GaCuSeTe(010) in Cc (12.3-Å-thick slab) was studied in DFT-PBEsol, where its E_vac − E_CBM equals 4.0 eV.
As measured, Sb2Se3 (Pnma) has an electron affinity of 4.15 eV. Within r2SCAN+D4, a sheet of Sb2Se3 in Pnma (3 layers) is found to have an E_vac − E_CBM of 4.2 eV.
The (100) surface of Sc5GaN6 in C2/m (20.3 Å film) was studied in DFT-PBE, where its E_vac − E_CBM equals 3.3 eV.
Within DFT-PBEsol, ordered Ga0.2Al0.8P0.2Sb0.8(11-20) in R3m (6.4-Å-thick slab) is found to have an E_vac − E_CBM of 5.0 eV.
A sheet of In2SeS in P3m1 (1 layer) was studied in PBE+D3(BJ) (remark: doubtful), where its E_vac − E_CBM equals 4.6 eV.
When Cu2O (cuprite, Pn-3m) is measured, the electron affinity is 3.1 eV (300 K, approximate value). Within DFT-r2SCAN, the (111) surface of Cu2O in Pn-3m (12.2 Å film) is found to have an E_vac − E_CBM of 4.1 eV.
Within PBEsol+D3, AlLaO3(100) in I4/mcm (5.4-Å-thick slab) is found to have an E_vac − E_CBM of 1.9 eV.
ordered Mg0.75Cd0.25O(010) in C2/m (4.6-Å-thick slab) was studied in DFT-PBEsol, where its E_vac − E_CBM equals 3.9 eV.
Within PBE+D3(BJ), a sheet of SnGeSe4 in C2/m (1 layer) is found to have an E_vac − E_CBM of 5.5 eV.
Within DFT-PBE, a sheet of In3Se2S (remark: doubtful) is found to have an E_vac − E_CBM of 4.5 eV.
When SiO2 (amorphous) is measured, the electron affinity is 0.9 eV (300 K, approximate). Within DFT-r2SCAN, SiO2(010) in Pna21 (10.6-Å-thick slab) is found to have an E_vac − E_CBM of 4.0 eV.
Within HSE03, ordered InP0.4Sb0.6(100) in Imm2 (8.9-Å-thick slab) is found to have an E_vac − E_CBM of 3.7 eV.